Simulation summary

[r²SCAN] an O vacancy near the interface of Al2O3 on Ga-terminated GaAs(001), 1.3 Å into the amorphous Al2O3 from interface 2, the lower cation-terminated (001) face of GaAs against Al2O3, at a site bonded to 2 Al + 1 Ga (remark: one site in one model; the same calculation in HSE06 missed its lab check): ε(+1/0) − E_VBM, GaAs = 0.51 eV
[TASK] a Ga vacancy near the interface of HfO2 on GaAs(110), 7.1 Å into the GaAs from interface 2, the lower (110) face of GaAs against HfO2, at a site bonded to 4 As (remark: one site in one model; the same calculation in HSE06 missed its lab check): ε(-2/-3) − E_VBM, GaAs = 0.64 eV